First-principles data

## Pd2 cluster on Ti(0001), lowest form found, unreacted with the surface
RPBE results
remark: the same calculation in r2SCAN+rVV10 missed its lab check; the slab's magnetism may be an artefact; this method wrongly makes the bulk metal magnetic
energy per atom relative to the bulk metal: -1.17 eV

## adsorbed cyclo-C(CH3)CH2CH2CH2CH on the (100) surface of iridium
rev-vdW-DF2 results
zero-point energy change on adsorption: -0.07 eV
net Bader charge on the adsorbate: -0.02 e
work function change on adsorption (one adsorbate per 1.19 nm²): -0.97 eV
highest harmonic wavenumber of the adsorbate: 3003 cm-1

## antipolar orthorhombic (Pbca) ZrO2 with Ca on 6.25% of the cation sites and compensating vacancies on 3.12% of the O sites, clamped to the polar phase's (001) plane at +2% biaxial strain, in its own lowest orientation, one quasi-random Zr30Ca2O62 cell
GGA-PBEsol results
remark: not checked against measurements
shortest edge of the pseudocubic cell: 4.974 Å
middle edge of the pseudocubic cell: 5.180 Å
longest edge of the pseudocubic cell: 5.310 Å

## SiO2 on Si0.75Ge0.25(110) pseudomorphic to Si, Si dangling bond (backed by three O) with added Cl (charge 0; 4.6 Å into the amorphous SiO2 from the interface; nearest its centre are Cl at 1.0 Å, Si at 1.0 Å and O at 2.1 Å) in a stack
PBEsol on HSE06 geometries results
remark: atoms' shifts narrowly missed their lab check; one small model of the interface
initial-state Si 2p binding-energy shift caused by the defect (one atom 1.0 Å from the defect's centre): 0.64 eV
initial-state O 1s binding-energy shift caused by the defect (one atom 2.1 Å from the defect's centre): 0.03 eV
initial-state O 1s binding-energy shift caused by the defect (one atom 2.2 Å from the defect's centre, the lower in value of 2 sorts there): 0.09 eV
initial-state O 1s binding-energy shift caused by the defect (one atom 2.2 Å from the defect's centre, the higher in value of 2 sorts there): 0.19 eV
initial-state Si 2p binding-energy shift caused by the defect (one atom 3.1 Å from the defect's centre): 0.06 eV
initial-state O 1s binding-energy shift caused by the defect (one atom 3.1 Å from the defect's centre): -0.05 eV

## non-crystalline In–Ga–Zn oxide with [In]:[Ga]:[Zn] = 3:1:1, O atom (bonded to 2 In and 1 Ga; 2.76 Å from the defect) at interstitial H (charge -1; as H on metal; nearest metals Zn at 1.7 Å, In at 1.8 Å, Zn at 2.8 Å, Ga at 3.1 Å and In at 3.2 Å)
r2SCAN meta-GGA results
remark: not checked against measurements; a learned potential made the glass; usually not the lowest form at this charge; without the cell's charged background, about 0.2 eV higher per unit of positive charge; with the core hole its sign may differ
initial-state O 1s binding-energy shift (relative to its element's mean in the defect-free film): 0.05 eV
initial-state O 1s binding-energy shift (relative to the same atom without the defect): -0.33 eV

## pristine Ta(110), F atom (bonded to 3 Ta of the surface; one of 2 alike) of reacted MoF6 (split into F4Mo (on Ta) and 2 × F (on Ta)), coverage 0.81 per nm²
PBEsol ΔSCF on r2SCAN+rVV10 geometries results
remark: not checked against measurements; other products may be lower
core-level F 1s binding-energy shift (relative to F bonded to Mo in gaseous MoF6, after adding the adsorbate-free surface's work function): -2.85 eV

## gas-phase dissociative ionization e⁻ + VCpF → VCp⁺ + F + 2 e⁻
PBE0-D3(BJ)//ωB97X-D3(BJ) results
remark: not checked against measurements
thermochemical threshold energy at 0 K: 12.15 eV

## beta-Ga2O3 [C2/m], complex of a lithium atom occupying a gallium lattice site and a chlorine atom occupying an oxygen lattice site, charge 0, spin 1/2, on the Ga site with 4 O at a mean 1.84 Å and the O site with 3 Ga at a mean 1.91 Å, about C1 symmetry, nucleus: Ga with 4 O at 1.83 to 1.86 Å, 3.28 Å from the atom with the most spin
HSE06 hybrid DFT results
remark: the isotropic part lacks core polarization
principal ⁶⁹Ga hyperfine value (smallest in size): -18.1 MHz
principal ⁶⁹Ga hyperfine value (middle in size): -19.3 MHz
principal ⁶⁹Ga hyperfine value (largest in size): -19.8 MHz

## non-crystalline In–Ga–Zn oxide with [In]:[Ga]:[Zn] = 2:1:3, Zn atom (neighbours O at 1.91, 1.95, 2.12, 2.24 and 2.31 Å; nearest metal Zn at 2.67 Å; 3.49 Å from the defect) at an O vacancy (charge +2; the missing O was bonded to 3 In and 1 Zn; nearest metals In at 2.3 Å, In at 2.3 Å, In at 2.4 Å, Zn at 2.8 Å and Zn at 3.3 Å)
HSE06 ΔSCF on r2SCAN geometries results
remark: not checked against measurements; a learned potential made the glass; without the cell's charged background, about 0.2 eV higher per unit of positive charge
core-level Zn 2p binding-energy shift (relative to its element's mean in the defect-free film): 0.24 eV

## H2O* → OH* + H* on Ru(0001) at a DMPD precoverage of 1.3 nm⁻², 1.59 nm² cell, dmpd: 2,4-dimethylpentadienyl
optB88-vdW//rev-vdW-DF2 results
remark: not checked against measurements
reaction energy (each species adsorbed separately): -0.43 eV

## non-crystalline In–Ga–Zn oxide with [In]:[Ga]:[Zn] = 2:1:2, O atom (bonded to 1 In, 1 Ga and 1 Zn; 3.60 Å from the defect) at an O vacancy with one H 3.5 Å away (charge -1; as H on metal; the missing O was bonded to 2 In and 1 Zn; the metals nearest to the vacant site are In at 1.6 Å, Zn at 1.7 Å, Zn at 1.8 Å, In at 3.6 Å and Zn at 4.0 Å)
HSE06 on r2SCAN geometries results
remark: such values missed their lab check; a learned potential made the glass; metals trap two of the electrons, and in HSE06 such forms are almost never as stable as charge +1
quadrupole coupling C_Q of ¹⁷O: 4.65 MHz

## cubic Y2O3 [Ia-3], complex of hydrogen in an interstitial position and a hafnium atom occupying an yttrium lattice site, charge -1, spin 1/2, on the Y site with 6 O at a mean 2.28 Å, about C1 symmetry, nucleus: Y with 6 O at 2.23 to 2.45 Å, with the most spin
PBEsol on HSE06 geometries results
net spin on the atom (in its Voronoi cell): 0.151 electrons

## bare W(110), N atom (in C8H21N2Si; bonded to 2 C and Si) of reacted SiH2(NEt2)2 (split into C8H21N2Si (on W) and H (on W)), coverage 0.67 per nm²
r2SCAN ΔSCF on r2SCAN+rVV10 geometries results
remark: its lab check passed, but had no case like this; other products may be lower
core-level N 1s binding energy (from the Fermi level, calibrated to one measured line): 398.37 eV

## amorphous gallium-zinc oxide (2:1 Ga:Zn), O atom (neighbours Ga at 1.85 Å (which has 4 O), Ga at 1.87 Å (4 O), Ga at 2.20 Å (5 O), Zn at 2.28 Å (6 O)), defect-free, quenched sample 1, 1 eV broadening, energy scale calibrated to ZnO's measured peak
r2SCAN with a full core hole results
remark: such values missed their lab check; a learned potential made the glass
onset of the O K-edge absorption (where the cross-section reaches 0.25 Mb): 532.68 eV
centroid of the O K-edge absorption (over 528 to 548 eV): 538.65 eV
peak energy of the O K-edge absorption (the only peak): 534.8 eV

## the gas-phase oxidative addition Rh(EtCp) + H2S → RhH(EtCp)(SH)
ωB97M-V//ωB97X-D3(BJ) results
remark: this method missed its lab check on transition metals' reaction enthalpies
reaction enthalpy at 298 K: -188.3 kJ/mol
Gibbs energy of reaction at 100 °C and 1 bar: -124.0 kJ/mol
Gibbs energy of reaction at 200 °C and 1 bar: -106.5 kJ/mol
Gibbs energy of reaction at 300 °C and 1 bar: -89.0 kJ/mol
Gibbs energy of reaction at 400 °C and 1 bar: -71.8 kJ/mol

## Ge(100)-(2×1), with one H on each dimer atom, after replacing 0.8 H per nm² by Br, 1.28 nm² cell
r2SCAN+rVV10 results
remark: this method missed its lab check on level shifts
shift of the vacuum level from the unmodified surface (against the potential deep in the slab): 0.30 eV